Simulation summary

1. TaPd in P4/mmm: WC θ_D^el 304.1 K
2. Hf2Zr2N3 in C2/m, #12: PBEsol θ_D^el 474.7 K
3. GaAlB2P4 in Cm: PET-OMat-S (machine-learned potential) θ_D^el 641.8 K
4. Ca4Ru4BC3 in I4mm, #107: r2SCAN θ_D^el 366.0 K
5. Ta5VN10 in Amm2, #38: MACE-MPA-0 (machine-learned potential) θ_D^el 455.0 K
6. LiCdPSe4 in I-4, #82: PBEsol θ_D^el 155.4 K
7. CsKPdH6 in F-43m, #216: HSE06 θ_D^el 169.0 K
8. K2Ge2F4ICl in Pm, #6: r2SCAN θ_D^el 117.2 K
9. Hf6AlAs2 in P-62m, #189: PBEsol θ_D^el 306.0 K
10. HfTiZnN in Cmcm: PBEsol θ_D^el 474.6 K
11. Ti3CoRu2Si3 in Amm2, #38: SevenNet-0 (machine-learned potential) θ_D^el 345.4 K
12. FeMo5Co in Amm2, #38: EAM (force field) θ_D^el 431.8 K
13. NbCr6SnGe5 in P-6m2, #187: MACE-MPA-0 (machine-learned potential) θ_D^el 387.0 K
14. Ga4AlN3P2 in C2, #5: PET-OMat-S (machine-learned potential) θ_D^el 538.3 K
15. Ca2Mg10AlGa3 in C2, #5: PET-OMat-S (machine-learned potential) θ_D^el 348.8 K
16. Hf2Ni3 in Cmce, #64: PET-OMat-S (machine-learned potential) θ_D^el 266.9 K
17. ordered Hf1.5Zr0.5Co in Pmc21, #26: PBEsol θ_D^el 249.2 K
18. Nb2ZrCr in Cmmm, #65: r2SCAN θ_D^el 243.1 K
19. Y2Mn2Ga2B in C2/m, #12: PBEsol θ_D^el 404.0 K
20. Ni2AuAgSn4 in C2/m, #12: r2SCAN θ_D^el 254.2 K
21. Nb11W in Immm, #71: PBEsol θ_D^el 240.5 K
22. Au3TaSe3S in R3m: HSE06 θ_D^el 164.0 K
23. LaScC in Pmmn, #59: PBEsol θ_D^el 246.0 K
24. HfNbMn2 in Fm-3m: PBEsol θ_D^el 366.2 K
25. In2Ga3P2Sb3 in Cm: PET-OMat-S+D3(BJ) (machine-learned potential) θ_D^el 256.2 K
26. Ca3SO5 in Imm2, #44: HISS θ_D^el 471.9 K
27. Y3RhPd2In2Sn in Amm2, #38: PBEsol θ_D^el 259.9 K
28. Cu4Zn2Ge2SeS3Te4 in Cm, #8: PET-OMat-S (machine-learned potential) θ_D^el 250.4 K
29. ordered Mg0.5Hg0.5S in Pmn21, #31: PET-OMAD-S (machine-learned potential) θ_D^el 208.1 K
30. KCrTe2 in R-3m, #166: r2SCAN θ_D^el 230.7 K
31. Na6LaLuAs4 in C2/m, #12: PBEsol θ_D^el 278.8 K, m_h* (harmonic average over directions) 0.537 mₑ
32. Ba3Au4 in Immm, #71: PBEsol θ_D^el 137.5 K